DFT results

DD-PBE0 on HSE06 geometries run on monoclinic HfO2 [P2_1/c, monoclinic], oxygen-site vacancy, charge -1, spin 1/2, on the O site with 4 Hf at a mean 2.20 Å, about C1 symmetry, nucleus: O with 3 Hf at 2.02 to 2.10 Å, 2.08 Å from the atom with the most spin finished: Fermi contact hyperfine coupling a_iso of ¹⁷O = -3.63 MHz, ¹⁷O dipolar hyperfine coupling T (A∥ = a_iso + 2T) = -3.04 MHz, ¹⁷O CQ = 1.00 MHz, site spin magnetisation (Voronoi-cell integration) = 0.050 electrons
DD-PBE0 on HSE06 geometries run on alpha-quartz SiO2 [P3_221, trigonal], substitutional boron on the silicon site paired with substitutional phosphorus on the silicon site, charge +1, spin 1/2, about C1 symmetry, nucleus: O with 2 Si at 1.59 to 1.62 Å, 2.64 Å from the atom with the most spin finished: Fermi contact hyperfine coupling a_iso of ¹⁷O = -3.53 MHz, ¹⁷O dipolar hyperfine coupling T (A∥ = a_iso + 2T) = -4.36 MHz, ¹⁷O CQ = -5.85 MHz, site spin magnetisation (Voronoi-cell integration) = 0.021 electrons
PBEsol on HSE06 geometries run on sapphire (Al2O3), aluminum-site vacancy, charge -2, spin 1/2, about C1 symmetry, nucleus: O with 3 Al at 1.77 to 1.84 Å, 2.7 Å from the atom with the most spin finished: Fermi contact hyperfine coupling a_iso of ¹⁷O = -2.86 MHz, ¹⁷O dipolar hyperfine coupling T (A∥ = a_iso + 2T) = -5.77 MHz, ¹⁷O CQ = 3.52 MHz, site spin magnetisation (Voronoi-cell integration) = 0.043 electrons